Simulation summary

Within r²SCAN+rVV10, H2 Mg2 O1 [P-3m1] (orbitals: H Mg O) is found to have a relative Mg-s weight at the conduction band edge of the isolated layer of 73 %, a relative O-s weight at the conduction band edge of the isolated layer of 2 % and a monolayer CBM O(p) fraction of 0.0 %.